DFT results

At the TM level, a (111)-oriented Co surface in Fm-3m (slab thickness = 10.0 Å) (remark: doubtful: it includes the strain energy of another functional's geometry) shows a surface energy γ of 2.76 J m-2. In experiments on Co (Fm-3m), the mean surface energy is 2.282 J/m² (high temperature, near melting point).

At the MACE-MPA-0 (machine-learned potential) level, a (101)-oriented ordered Ba2As0.5P0.5 surface in P4/mmm (slab thickness = 8.8 Å) shows a surface energy γ of 0.20 J m-2.

According to OFR2, a (0001)-oriented Mg4NiCu2 surface in R-3m (slab thickness = 21.0 Å) (remark: doubtful: it includes the strain energy of another functional's geometry) has a surface energy γ of 0.89 J m-2.

At the DFT (PBEsol) level, a (110)-oriented NiCuAl surface in I4mm (slab thickness = 4.1 Å) shows a surface energy γ of 1.66 J m-2.

According to AM05, a (010)-oriented Hg2Zn3S2Te3 surface in Imm2 (slab thickness = 6.4 Å) (remark: doubtful: it includes the strain energy of another functional's geometry) has a surface energy γ of 0.29 J m-2.

According to SG4, a (100)-oriented TiNb4 surface in C2/m (slab thickness = 13.4 Å) has a surface energy γ of 2.71 J m-2.

According to SevenNet-0 (machine-learned potential), a (11-20)-oriented ordered MgSe0.5Te0.5 surface in P3m1 (slab thickness = 13.2 Å) has a surface energy γ of 0.31 J m-2.

According to vdW-DF-C09, the (110) surface of RbKMnF6 in F-43m (11.8 Å film) (remark: doubtful: it includes the strain energy of another functional's geometry) has a surface energy γ of 0.33 J m-2.

According to r²SCAN+D3(BJ)-ATM, a (010)-oriented ordered InAs0.25Sb0.75 surface in C2/m (slab thickness = 4.2 Å) (remark: doubtful: it includes the strain energy of another functional's geometry) has a surface energy γ of 0.49 J m-2.

According to SevenNet-0 (machine-learned potential), a (010)-oriented Rb2CaSn2Se4 surface in C2/m (slab thickness = 8.3 Å) has a surface energy γ of 0.20 J m-2.

According to r²SCAN+SOC, a (100)-oriented LuPb2 surface in I4/mmm (slab thickness = 7.7 Å) has a surface energy γ of 0.76 J m-2.

At the DFT (PBEsol) level, the (111) surface of Fr2TaCl6 in Fm-3m (12.0 Å film) shows a surface energy γ of 0.07 J m-2.

According to DFT (PBEsol), a (110)-oriented BaLa8Ir4 surface in C2/m (slab thickness = 4.1 Å) has a surface energy γ of 0.92 J m-2.

At the HSE06 hybrid DFT level, the (100) surface of Ba3SiCl2 in Immm (9.4 Å film) (remark: doubtful: it includes the strain energy of another functional's geometry) shows a surface energy γ of 0.52 J m-2.

According to DFT-LDA, a (100)-oriented Sr2Cu2Zn surface in Immm (slab thickness = 4.2 Å) (remark: doubtful: it includes the strain energy of another functional's geometry) has a surface energy γ of 0.74 J m-2.

At the MACE-MPA-0 (machine-learned potential) level, a (11-20)-oriented Ag2Cu5 surface in R-3m (slab thickness = 6.7 Å) shows a surface energy γ of 1.04 J m-2.